Calculated properties

YAgSe₂ [P2₁2₁2₁, no. 19]; r2SCAN meta-GGA (remark: without LO-TO splitting); top zone-centre optical mode: 226 cm⁻¹